cubic Al2 Mo1 Ni1 (Fm-3m), +2% biaxial strain in the (001) plane
functional: LDA
mean atomic volume: 13.1 Å³/atom

tetragonal ordered Mg0.5Zn0.5O (P4/mmm), at 5 GPa
functional: r2SCAN
mean atomic volume: 9.3 Å³/atom

rhombohedral Cl1 H1 O1 Th1 (R-3m)
functional: HSE06+D3(BJ)
mean atomic volume: 16.1 Å³/atom

orthorhombic ordered W0.25Mo0.75C (Pmm2)
functional: r²SCAN+SOC
mean atomic volume: 10.4 Å³/atom

Zr3PtCu2Zn3 (P-62m)
functional: TM
mean atomic volume: 16.2 Å³/atom

Na2LiAg3C6 (R32)
functional: r2SCAN
mean atomic volume: 19.7 Å³/atom

trigonal F6 Fe1 Li1 (P312)
functional: PBEsol+U
mean atomic volume: 11.3 Å³/atom

trigonal Br1 Cl2 Na3 (P-3m1)
functional: SevenNet-0+D3(BJ) (machine-learned potential)
mean atomic volume: 23.0 Å³/atom